{"compound": "monoclinic ZrO2", "system": "hafnium incorporated on the zirconium sublattice neighboring aluminum incorporated on the zirconium sublattice, charge 0, spin 1/2, about C1 symmetry, nucleus: O with 3 Zr at 2.05 to 2.20 Å, 2.76 Å from the atom with the most spin", "method": "PBEsol on HSE06 geometries", "remark": "a lower, rearranged state exists; the sign means little, as η is near 1", "quadrupole coupling eQVzz/h of ¹⁷O [MHz]": 0.98}